{"compound": "Tl3LaCu2S4", "space_group": "C2/m", "method": "r2SCAN+rVV10", "D_calc [g/cm³]": 6.81, "decomposition energy (negative if stable) [meV atom⁻¹]": 54, "cohesive energy Ec [eV/atom]": 4.05}
{"compound": "Hg4SbCl5", "space_group": "P1", "method": "HSE06 hybrid DFT", "calculated band gap [eV]": 1.68}
{"compound": "AgScS₂", "space_group": "R3m, No. 160", "method": "G0W0@r2SCAN (with r2SCAN's spin-orbit coupling added)", "calculated G0W0+SOC direct band gap [eV]": 3.21, "calculated energy of the minimum direct gap above Eg in G₀W₀ with SO coupling [eV]": 0.78}
{"compound": "NaLiAu", "space_group": "Pnma, No. 62", "system": "wavelength: 633, thickness: 10", "method": "DFT (PBE)", "CIELAB yellow-blue coordinate b*": 46, "C*ab": 47, "solar absorptance of a flat surface [%]": 32, "visible light transmittance of a film 10 nm thick [%]": 67, "width of the spectral range with hyperbolic behavior [eV]": 0.00, "633 nm reflectivity contrast between light polarizations [points]": 6}